## gas-phase reaction SiCl3 → SiCl2 + Cl
a collision-limit estimate on r2SCAN-D4//PBE0-D3(BJ) results
remark: not checked against measurements
upper-bound log10 k(p→∞) at 200 °C, with k in s⁻¹: -17.4
upper-bound log10 k(p→∞) at 300 °C, with k in s⁻¹: -11.5
upper-bound log10 k(p→∞) at 400 °C, with k in s⁻¹: -7.3

## the gas-phase reaction WO2Cl2 → WO2Cl + Cl
a collision-limit estimate on ωB97M-V//PBE0-D3(BJ) results
remark: not checked against measurements
upper-bound log10 k(p→∞) at 200 °C, with k in s⁻¹: -30.8
upper-bound log10 k(p→∞) at 300 °C, with k in s⁻¹: -22.4
upper-bound log10 k(p→∞) at 400 °C, with k in s⁻¹: -16.5

## the gas-phase reaction AlMeCl2(NH3) → AlMeCl2 + NH3
a collision-limit estimate on ωB97M(2)//PBE0-D3(BJ) results
remark: not checked against measurements
upper-bound log10 k(p→∞) at 200 °C, with k in s⁻¹: 2.7
upper-bound log10 k(p→∞) at 300 °C, with k in s⁻¹: 5.2
upper-bound log10 k(p→∞) at 400 °C, with k in s⁻¹: 6.9

## gas-phase reaction HfCl → Hf + Cl
a collision-limit estimate on ωB97M(2)//PBE0-D3(BJ) results
remark: not checked against measurements; spin-orbit coupling is treated only roughly
upper-bound log10 k(p→∞) at 200 °C, with k in s⁻¹: -37.4
upper-bound log10 k(p→∞) at 300 °C, with k in s⁻¹: -28.3
upper-bound log10 k(p→∞) at 400 °C, with k in s⁻¹: -21.9

## gas-phase reaction Pd(EtCp)2 → Pd(EtCp) + EtCp
a collision-limit estimate on r2SCAN-D4//PBE0-D3(BJ) results
remark: not checked against measurements; a ground state's spin is unsure
upper-bound log10 k(p→∞) at 200 °C, with k in s⁻¹: -8.3
upper-bound log10 k(p→∞) at 300 °C, with k in s⁻¹: -3.3
upper-bound log10 k(p→∞) at 400 °C, with k in s⁻¹: 0.2

## gas-phase reaction Ga(OtBu) → Ga + OtBu
a collision-limit estimate on PBE0-D3(BJ) results
remark: not checked against measurements
upper-bound log10 k(p→∞) at 200 °C, with k in s⁻¹: -26.7
upper-bound log10 k(p→∞) at 300 °C, with k in s⁻¹: -19.2
upper-bound log10 k(p→∞) at 400 °C, with k in s⁻¹: -13.9

## gas-phase reaction Ta(NEt)(OiPr)3 → Ta(NEt)(OiPr)2 + OiPr
a collision-limit estimate on CCSD(T)//PBE0-D3(BJ) results
remark: not checked against measurements
upper-bound log10 k(p→∞) at 200 °C, with k in s⁻¹: -33.3
upper-bound log10 k(p→∞) at 300 °C, with k in s⁻¹: -23.7
upper-bound log10 k(p→∞) at 400 °C, with k in s⁻¹: -17.0

## gas-phase reaction MgCp(NHMe) → MgCp + NHMe
a collision-limit estimate on PBE0-D3(BJ) results
remark: not checked against measurements
upper-bound log10 k(p→∞) at 200 °C, with k in s⁻¹: -14.1
upper-bound log10 k(p→∞) at 300 °C, with k in s⁻¹: -8.5
upper-bound log10 k(p→∞) at 400 °C, with k in s⁻¹: -4.6

## gas-phase reaction Cu(acac)(C2H4) → Cu(acac) + C2H4, acac: acetylacetonato
a collision-limit estimate on ωB97M(2)//PBE0-D3(BJ) results
remark: not checked against measurements
upper-bound log10 k(p→∞) at 200 °C, with k in s⁻¹: -0.5
upper-bound log10 k(p→∞) at 300 °C, with k in s⁻¹: 2.8
upper-bound log10 k(p→∞) at 400 °C, with k in s⁻¹: 5.0

## gas-phase reaction MoO2(NH2)2 → MoO2(NH2) + NH2
a collision-limit estimate on ωB97M(2)//PBE0-D3(BJ) results
remark: not checked against measurements
upper-bound log10 k(p→∞) at 200 °C, with k in s⁻¹: -22.3
upper-bound log10 k(p→∞) at 300 °C, with k in s⁻¹: -15.2
upper-bound log10 k(p→∞) at 400 °C, with k in s⁻¹: -10.3

## gas-phase reaction TiCl3Br → TiCl2Br + Cl
a collision-limit estimate on ωB97M(2)//PBE0-D3(BJ) results
remark: not checked against measurements
upper-bound log10 k(p→∞) at 200 °C, with k in s⁻¹: -24.5
upper-bound log10 k(p→∞) at 300 °C, with k in s⁻¹: -17.2
upper-bound log10 k(p→∞) at 400 °C, with k in s⁻¹: -12.1

## gas-phase reaction Ni(CO)3(PEt3) → Ni(CO)2(PEt3) + CO
a collision-limit estimate on PBE0-D3(BJ) results
remark: not checked against measurements
upper-bound log10 k(p→∞) at 200 °C, with k in s⁻¹: 4.6
upper-bound log10 k(p→∞) at 300 °C, with k in s⁻¹: 7.1
upper-bound log10 k(p→∞) at 400 °C, with k in s⁻¹: 8.9